PBEsol gives the (110) surface of Cs2Pt3S2Se2 [Fmm2] (5.6 Å film) an ionization potential of 3.45 eV.